When CaLa2CoO6 (space group R-3) (start: r²SCAN) is calculated with spin-polarised G0W0@r2SCAN, the margin from the conduction edge up to the lowest empty d level by G0W0 from r2SCAN is 0.00 eV. We ran spin-polarised G0W0@r2SCAN on spinel CdFe2O4 (space group Fd-3m) (start: r²SCAN) and found that its margin from the conduction edge up to the lowest empty d level by G0W0 from r2SCAN is 0.00 eV. We ran spin-polarised G0W0@r2SCAN on Cr2TeO6 (space group P42/mnm) (start: r²SCAN) and found that its margin from the conduction edge up to the lowest empty d level by G0W0 from r2SCAN is 0.16 eV. We ran spin-polarised G0W0@r2SCAN on normal spinel ZnFe2O4 (start: r²SCAN) and found that its margin from the conduction edge up to the lowest empty d level by G0W0 from r2SCAN is 0.00 eV. When inverse trirutile Cr2WO6 (space group P42/mnm) (start: r²SCAN) is calculated with spin-polarised G0W0@r2SCAN, the margin from the conduction edge up to the lowest empty d level by G0W0 from r2SCAN is 0.00 eV. We ran spin-polarised G0W0@r2SCAN on FeTiTaO6 (space group P42nm) (start: r²SCAN) and found that its margin from the conduction edge up to the lowest empty d level by G0W0 from r2SCAN is 0.00 eV. When orthorhombic CrVO4 (start: r²SCAN) is calculated with spin-polarised G0W0@r2SCAN, the margin from the conduction edge up to the lowest empty d level by G0W0 from r2SCAN is 0.00 eV.